Computed values

With B3LYP-D4/C-PCM, we obtain for the aqueous oxidation of the Ge-Si bond in Ge(SiH3)2(OH)-SiH3, a cluster model of SiGe, by peracetic acid with HF (1 mol dm⁻³ preassociated etchant, 3 further water molecules treated explicitly, oxidation in one elementary step) (remark: this method missed its lab check; ωB97M-V's barriers for Ge and SiGe are far above those from measured etch rates) a Gibbs energy rise at 25 °C (between the two points that set ωB97M-V's barrier) of 56.5 kJ/mol.